Crystal	System	Theory	Remark	Potential energy (relative to the slab at rest and the projectile far away) [eV]
hydroxylated monoclinic HfO2(-111), with 2.3 terminal OH, 2.3 bridging OH and 2.3 H2O per nm²	one impact of a neutral 25 eV Ar atom, incident along the surface normal, on a trajectory passing 1.16 Å from the H atom 0.2 Å above the top and 1.18 Å from the O atom 0.3 Å below the top, substrate at 0 K, at the moment of maximum force on the projectile	DFT (r2SCAN)	not checked against measurements; one trajectory, not a mean	16.50
bare MgO(100)	one impact of a neutral 15 eV Ar atom, incident along the normal, aimed at a point 0.1 Å from the highest atom, which is O, on a line that passes 0.09 Å from O at the top and 0.10 Å from Mg 2.1 Å below the top, slab at 0 K, at the moment of the greatest force on the projectile	PBEsol on r2SCAN geometries	not checked against measurements; one trajectory, not a mean	5.75
GaN(0001) at an Cl coverage of 3/4 relative to the outermost Ga atoms	one impact of a neutral 35 eV Ar atom, normally incident, offset 0.1 Å from the centre of the widest interatomic gap at the top, straight-line path 0.89 Å from the Ga 0.1 Å below the top and 0.96 Å from the N 0.7 Å below the top, T$_{s}$ = 0 K, at maximum projectile force	DFT (r2SCAN)	not checked against measurements; one trajectory, not a mean	16.22
Si$_{0.5}$Ge$_{0.5}$(100)-2×1 passivated with one chlorine atom per dimer atom	one impact of a neutral 50 eV Ar atom, incident along the surface normal, on a trajectory passing 1.58 Å from the Cl atom 1.9 Å above the top and 1.82 Å from the Si atom 2.5 Å below the top, substrate at 0 K, at the moment of maximum force on the projectile	r2SCAN+rVV10 on r2SCAN geometries	not checked against measurements; one trajectory, not a mean	27.78
(0001) face of α-quartz SiO$_{2}$ bearing 9.7 geminal Si–OH per nm², after 2.8 HF per nm² were added	one impact of a neutral 25 eV Ar atom, incident along the normal, on a line that passes 1.49 Å from H 2.4 Å above the top and 1.65 Å from O 1.6 Å above the top, slab at 0 K, at the moment of the greatest force on the projectile	PBEsol on r2SCAN geometries	not checked against measurements; one trajectory, not a mean	8.76
Cu(111) without adsorbates	one impact of a neutral 25 eV O atom, 0° incidence along the surface normal, b = 0.71 Å and b = 1.90 Å for two top-layer Cu atoms, T$_{s}$ = 0 K, when the projectile feels the largest force	DFT (r2SCAN)	not checked against measurements; one trajectory, not a mean	10.30
monolayer graphene in vacuum	one impact of a neutral 15 eV Ar atom, incident along the normal, aimed at a point 0.1 Å from the middle of the widest gap between the top atoms, trajectory axis 1.32 Å from a surface-top C and 1.36 Å from another surface-top C, slab temperature 0 K, at maximum force on the projectile	DFT (r2SCAN)	not checked against measurements; one trajectory, not a mean	9.72
Mo(110), with half a layer of O in threefold hollows (2×1)	one impact of a neutral 25 eV Xe atom, incident along the normal, aimed at a point 0.1 Å from the highest Mo atom, on a line that passes 1.77 Å from O 1.1 Å above the top and 1.78 Å from O 1.1 Å above the top, slab at 0 K, at the moment of the greatest force on the projectile	r2SCAN+rVV10 on r2SCAN geometries	not checked against measurements; one trajectory, not a mean	12.65
p(2×2)-reconstructed clean Si(100) with buckled dimers	one impact of a neutral 25 eV Br atom, θ$_{i}$ = 0° from the normal, aim point 0.1 Å off the topmost Si, impact parameter b = 0.10 Å (top Si) and 1.82 Å (Si, 1.4 Å deep), T$_{slab}$ = 0 K, at peak projectile force F$_{max}$	r2SCAN+rVV10 on r2SCAN geometries	not checked against measurements; one trajectory, not a mean	4.22
Ru(0001) without adsorbates	one impact of a neutral 15 eV Ar atom, normal incidence, impact parameter 0.77 Å to a topmost Ru and 1.30 Å to a second Ru 2.0 Å below the top, T = 0 K, at maximum force on the projectile	r2SCAN+rVV10 on r2SCAN geometries	not checked against measurements; one trajectory, not a mean	9.83
Si–H- and NH-bearing β-Si$_{3}$N$_{4}$(0001) (6.0 and 6.0 per nm² respectively)	one impact of a neutral 50 eV Ar atom, incident along the surface normal, on a trajectory passing 0.10 Å from the H atom 0.6 Å above the top and 0.53 Å from the N atom 0.2 Å below the top, substrate at 0 K, at the moment of maximum force on the projectile	r2SCAN+rVV10 on r2SCAN geometries	not checked against measurements; one trajectory, not a mean	11.24